First-principles data

Formula  Space group  Functional  E_f [eV per atom]
Mg₂LaCo₉  R3̄m  PET-OMat-S (machine-learned potential)  -0.02